cadmium mercury zinc selenide (CdHgZn$_{2}$Se$_{4}$) (space group P$\bar{4}$2m, #111) was studied in HSE06, where its unit-cell edge length a equals 5.901 Å, its unit-cell edge length c equals 5.981 Å, its crystal density equals 6.055 g/cm^3, its average nearest-neighbor distance ⟨d$_{NN}$⟩ equals 2.529 Å, its min. Cd–1NN distance equals 2.643 Å and its longest Cd bond length in the first coordination shell equals 2.643 Å.

BaCu2Te2 (space group P-3m1) was studied in PBEsol (remark: without LO-TO splitting), where its highest optical phonon frequency at Γ equals 158 1/cm.

SrIrGe2 (space group R-3m) was studied in HSE12s, where its min. optical phonon freq. at Γ (imag. as negative) equals -41.00 1/cm.

Within HSE06, ordered Mg$_{0.5}$Zn$_{0.5}$O (space group P$\bar{4}$m2, #115) (uniaxial strain ε = -2% along [001]) is found to have a calculated energy band gap of 3.71 eV. Experiment gives Mg0.5Zn0.5O (alloy) a band gap of 4.5 eV (film).

Within r2SCAN, indium gold antimonide (InAu$_{2}$Sb) (space group Pm, #6) (uniaxial strain ε = -1.5% along [010]) is found to have a longest Sb bond length in the first coordination shell of 2.904 Å and a mean transverse normal strain of 0.616 %.

barium strontium silver telluride (Ba$_{3}$SrAg$_{4}$Te$_{6}$) (space group Cm, #8) was studied in AM05, where its calculated energy band gap equals 1.22 eV.

AlBLi$_{2}$Se$_{4}$ (space group I$\bar{4}$, #82) was studied in r2SCAN, where its min. optical phonon freq. at Γ (imag. as negative) equals 84.78 1/cm, its orientationally averaged electronic relative permittivity ε$_{r}$,∞ equals 5.108, its orientationally averaged refractive index in the long-wavelength limit equals 2.260 and its n$_{e}$ − n$_{o}$ equals 0.049.

Within HSE06, vanadium tungsten silicide (V$_{3}$WSi$_{2}$) (space group Fmm2, #42) is found to have an electronic density of states near the Fermi level (within about 0.2 eV) of 0.474 states/eV per atom, a Voigt–Reuss–Hill shear modulus of 120.6 GPa, a VRH Young's modulus of 308.8 GPa, a VRH Poisson's ratio of 0.281, a longitudinal wave speed c$_{L}$ in a polycrystal of 6.961 km/s and an aggregate shear-wave velocity V$_{S}$ of 3.843 km/s.

the Ni-Ag-Al compound NiAgAl$_{2}$ (space group R3m, #160) was studied in PET-OMat-S (machine-learned potential), where its volume per atom equals 15.0 Å^3/atom.

Within r2SCAN, zinc vanadium aluminum oxide (ZnVAlO$_{4}$) (space group Imma, #74) is found to have a heat of formation of -2.62 eV/atom.

lanthanum cadmium tin germanide (LaCd$_{2}$SnGe) (space group I4mm, #107) was studied in PET-OMat-S (machine-learned potential), where its min. optical phonon freq. at Γ (imag. as negative) equals 60.28 1/cm.

potassium cadmium antimonide (KCd$_{4}$Sb$_{3}$) (space group P4/mmm, #123) was studied in MACE-MPA-0 (machine-learned potential), where its elastic stiffness constant C$_{44}$ equals 0.36 GPa, its VRH Poisson's ratio equals 0.439, its longitudinal wave speed c$_{L}$ in a polycrystal equals 2.108 km/s, its aggregate shear-wave velocity V$_{S}$ equals 0.694 km/s and its elastic Debye temperature θ$_{D}$ equals 74.19 K.

Within PBEsol, the Zr-Zn compound ZrZn$_{3}$ (space group Pm$\bar{3}$m, #221) is found to have an elastic Debye temperature θ$_{D}$ of 347.7 K.

Within HSE03, cesium sodium gallium iodide (Cs$_{2}$NaGaI$_{4}$) (space group P2/m, #10) is found to have a calculated lowest direct band-gap energy E$_{dir}$ of 3.752 eV.

Within HSE12, SrAl2S4 (space group Cccm) (on the lattice of SrAl2Se4) is found to have a calculated lowest direct band-gap energy E$_{dir}$ of 4.765 eV.

Within r2SCAN, Ca4Cd2SbAsBi2 (space group Cm) is found to have a crystal density of 5.670 g/cm^3, an average nearest-neighbor distance ⟨d$_{NN}$⟩ of 2.972 Å, a unit-cell edge length a of 17.70 Å, a b of 4.582 Å, a unit-cell edge length c of 7.218 Å and a lattice angle β of the conventional cell of 90.25 °.

ordered CdS$_{0.75}$Te$_{0.25}$ (space group Cm, #8) was studied in PBEsol+D3(BJ), where its volume per atom equals 26.1 Å^3/atom.

Within HSE06, the Fe-Ru-Pt compound FeRuPt$_{4}$ (space group Cmmm, #65) is found to have a total magnetic moment per atom of 0.87 μB/atom.

MnSeF (space group P3m1) (+1.5% shear strain between [11-20] and [1-100]) was studied in HSE06, where its electronic density of states near the Fermi level (within about 0.2 eV) equals 0.203 states/eV per atom, its degree of spin polarisation around E$_{F}$ equals 99.73 % and its maximum atom-resolved spin moment equals 4.165 μB.

full-Heusler AlCo$_{2}$Fe (-3% equibiaxial strain in (001)) was studied in EAM (force field), where its volume per atom equals 12.0 Å^3/atom.

Within PBEsol, InSSeY (space group R3m, #160) is found to have an elastic Debye temperature θ$_{D}$ of 220.3 K.

Within PBEsol, AlB$_{4}$N$_{5}$ (space group I$\bar{4}$m2, #119) is found to have a min. optical phonon freq. at Γ (imag. as negative) of 243.5 1/cm.

Within r2SCAN, Cs$_{2}$GeHgS$_{4}$ (space group C2, #5) (remark: doubtful: two programs disagree under PBEsol) is found to have a unit-cell edge length c of 7.267 Å.

manganese germanide (Mn$_{2}$Ge) (space group P6$_{3}$/mmc, #194) ((0001)-plane biaxial strain: +1%, cell clamped out of plane) was studied in PBEsol, where its total magnetic moment per atom equals 1.40 μB/atom.